Simulation summary

formula	space group	system	experiment	method	formation energy per atom [eV atom⁻¹]
silver tantalate	R-3c	-	-	r2SCANh	-2.25
lithium copper fluoride Li7CuF9	P1	-	-	DFT-r2SCAN	-2.90
aluminum antimonate	P2_12_12	-	-	DFT-PBE	-2.00
NiF3	P321	-	-	r2SCAN+U	-1.77
lithium silver tantalum oxide LiAgTa2O6	I4/mmm	-	-	DFT-r2SCAN	-2.56
copper iron sulfide Cu5Fe3S7	R3	-	-	DFT-r2SCAN	-0.44
Ca2I2Po	R-3m	-	-	rev-vdW-DF2	-1.58
tetragonal ferrous sulfide	-	no spin	FeS (α, P-62c): formation enthalpy = -100 kJ/mol (298 K)	DFT-r2SCAN	-0.31
cesium scandium tin sulfide CsScSn2S6	P6_3/mcm	-	-	DFT-PBE	-0.98
Li-Mg-Mn-Ni compound LiMgMn2Ni4	P4/mmm	-	-	DFT-r2SCAN	-0.14
strontium lanthanum technetium nitride SrLaTcN4	P2_1/c	-	-	r2SCAN+rVV10	-1.12
lithium orthovanadate	Pmn2_1	-	-	DFT-PBE	-2.39
Li11Mn5O18Sb	Fdd2	-	-	r2SCAN+U	-2.14
sodium gallium oxide Na3Ga5O9	C2	-	-	DFT-r2SCAN	-1.97
rubidium copper hafnium telluride RbCuHfTe3	P2_1/m	-	-	r2SCAN+rVV10	-0.91
C2CuFeO6	R-3	-	-	DFT-r2SCAN	-1.31